Calculated properties

According to GGA-PBEsol, orthorhombic FeCoNi2 (Pmmm) has a spin polarisation near the Fermi level of -64.08 % and a largest spin moment on one atom of 2.617 μB.